Q: What does r2SCAN with HSE06 band edges give for interstitial Li in Mg2C (space group Fm-3m)?
A: The ε(+/0) − E_v is 1.38 eV and the E_c − ε(+/0) is 0.02 eV.

Q: What does HSE06 give for the As_Ge defect in PdGeO4 (space group C2/m) (remark: further charges may be stable)?
A: The ε(+/0) − E_v is 2.17 eV and the E_c − ε(+/0) is 0.94 eV.

Task: estimate the HSE06 result for the O_P defect in In4AsP3 (space group P-43m).
Answer: ε(+/0) − E_v 1.08 eV, E_c − ε(+/0) 0.06 eV, ε(0/-) − E_v 1.12 eV and E_c − ε(0/-) 0.02 eV

Q: What does r²SCAN give for the F_i defect in fluorite CaF2 (remark: the host may rearrange around F_i(+1))?
A: The ε(+/0) − E_v is -0.15 eV.

Q: What does r²SCAN give for the (Si_N + Ti_Si) complex in beta-Si3N4 (remark: some electrons of Si_N–Ti_Si(-3) may be the host's own; some electrons of Si_N–Ti_Si(-4) may be the host's own; Si_N–Ti_Si(-4) may not be converged)?
A: The ε(3-/4-) − E_v is 4.98 eV.

Q: What does r2SCAN with HSE06 band edges give for the Be_Al defect in AgAlO2 (space group P6_3/mmc) (remark: further charges may be stable)?
A: The ε(0/-) − E_v is 0.56 eV and the E_c − ε(0/-) is 2.29 eV.

Task: estimate the r2SCAN with HSE06 band edges result for Mg on Al's site in CuZn2AlS4 (space group I-42m) (remark: further charges may be stable).
Answer: ε(0/-) − E_v 0.52 eV and E_c − ε(0/-) 2.56 eV

Q: What does r²SCAN give for the (Ga_Al + O_i) complex in sapphire (Al2O3) (remark: the host may rearrange around Ga_Al–O_i(+2))?
A: The ε(2+/+) − E_v is -0.34 eV.

Q: What does r2SCAN with HSE06 band edges give for the Si_Ga defect in AuGaS2 (space group Cc)?
A: The ε(-/2-) − E_v is 2.12 eV and the E_c − ε(-/2-) is 0.03 eV.

Q: What does HSE06 give for interstitial O in Hf7ZrO16 (space group P-1)?
A: The ε(2+/+) − E_v is 0.33 eV, the E_c − ε(2+/+) is 5.25 eV, the ε(+/0) − E_v is 0.88 eV, the E_c − ε(+/0) is 4.71 eV, the ε(0/2-) − E_v is 2.41 eV and the E_c − ε(0/2-) is 3.18 eV.

Q: What does r²SCAN give for the (Ga_Si + Te_Si) complex in Si-I?
A: The ε(+/0) − E_v is 0.74 eV.

Q: What does r2SCAN with HSE06 band edges give for the V_O defect in scheelite-type SrMoO4 (space group I4_1/a) (remark: further charges may be stable)?
A: The ε(2+/+) − E_v is 2.34 eV, the E_c − ε(2+/+) is 2.90 eV, the ε(+/0) − E_v is 3.56 eV and the E_c − ε(+/0) is 1.68 eV.